Computed values

Q: What does HISS+SOC give for rhombohedral Na2HfSO6 in R-3, #148 (remark: without LO-TO splitting)?
A: The ω_max(Γ) is 1000 cm^-1.

Q: What does HSE12s give for CuIn3N2S2 in P-4m2?
A: The softest optical mode frequency at q = 0 (negative if unstable) is 61.33 cm^-1.

Task: estimate the HSE06 hybrid DFT result for rhombohedral MgSrNF in R3m, #160.
Answer: computed direct band gap 2.398 eV

Q: What does DFT (PBEsol) give for cubic LaCu4In in F-43m, #216?
A: The bulk modulus is 106 GPa.

Task: estimate the DFT (PBEsol) result for trigonal CsIrS2 in P-3m1, #164.
Answer: formation energy from the elements -0.72 eV/atom

Task: estimate the vdW-DF3-opt2 result for TiIrRhPt in Pmmm (+3% uniaxial strain along [100]).
Answer: average volume per atom 14.5 Å³ per atom

Task: estimate the PET-OMAD-S (machine-learned potential) result for monoclinic TlMgCuS2 in P2/c, #13 (at 1.5 GPa).
Answer: average volume per atom 21.0 Å³ per atom

Q: What does PET-OMAD-S (machine-learned potential) give for orthorhombic Sr4SnAs in Cmcm, #63?
A: The softest optical mode frequency at q = 0 (negative if unstable) is -27.21 cm^-1.